Simulation summary

crystal	space group	theory	calculated band gap [eV]
BaScSe2F	P4/mmm	HSE06	1.81
tetragonal La2AgAl3Ge4	P-4m2, tetragonal	HSE06	0.00